As2 Pd7 Sb2 Zn1 (I4/mmm) by GGA-PBEsol (remark: without LO-TO splitting) -> top optical phonon 273 cm⁻¹
Nb4Ir5Zn (P4/mmm) by GGA-PBEsol (remark: without LO-TO splitting) -> top optical phonon 233 cm⁻¹
N5 Ti1 Zr4 (I4/m) by MACE-MPA-0 (machine-learned potential) (remark: without LO-TO splitting) -> top optical phonon 496 cm⁻¹
Co3 Fe4 (I4/mmm) by EAM (force field) (remark: without LO-TO splitting) -> top optical phonon 285 cm⁻¹
At2 Br1 (C2) by LDA (remark: without LO-TO splitting) -> top optical phonon 156 cm⁻¹
Ta8Ru (I4/mmm) by GGA-PBEsol (remark: without LO-TO splitting) -> top optical phonon 181 cm⁻¹
Fe1 I1 O6 Sr1 (P312) by GGA-PBEsol (remark: not the ground state; without LO-TO splitting) -> top optical phonon 678 cm⁻¹
C1 N2 Nb1 Zr2 (P-3m1) by GGA-PBEsol (remark: without LO-TO splitting) -> top optical phonon 610 cm⁻¹
Bi2 La1 Y1 (R-3m) by PET-OMat-S (machine-learned potential) (remark: without LO-TO splitting) -> top optical phonon 149 cm⁻¹
Al1 Mg3 Sc4 (P4/mmm) by GGA-PBEsol (remark: without LO-TO splitting) -> top optical phonon 275 cm⁻¹
ZrCuSn (P-6m2) by PET-MAD-S 1.6 (machine-learned potential) (remark: without LO-TO splitting) -> top optical phonon 213 cm⁻¹
Ni1 Rh3 (Pm-3m) by GGA-PBEsol (remark: without LO-TO splitting) -> top optical phonon 240 cm⁻¹